Simulation summary

Task: estimate the r²SCAN+rVV10 result for Bi$_4$As$_3$Se in Pm.
Answer: density 8.54 g/cm³, energy above competing phases 57 meV/atom, cohesive energy 2.81 eV/atom and states at Fermi level 0.36 per eV per atom